| crystal | system | method | remark | ⁷¹Ga QCC (C_Q) [MHz] |
|---|---|---|---|---|
| low-density a-InGaZnO4 model with ρ = 5.24 g·cm⁻³ | Ga atom (bonded to 4 O; 3.45 Å from the defect) at interstitial H (charge -1; as H on metal; nearest metals In at 1.7 Å, Ga at 2.7 Å, Zn at 3.0 Å, Zn at 3.3 Å and Ga at 3.5 Å) | LAK on r2SCAN geometries | such values missed their lab check; a learned potential made the glass; usually not the lowest form at this charge | 16.6 |